1. 2H-niobium disulfide, 2D sheet, thickness of 2 layers: LDA density of states within about 0.2 eV of the Fermi level 0.854 states/eV per atom
2. orthorhombic Pb2SnS3 (Immm): PBEsol calculated band gap 0.00 eV